[r²SCAN] rhombohedral Ca3Pt7Cu2 (R-3m, rhombohedral): DOS at EF = 0.55 per eV per atom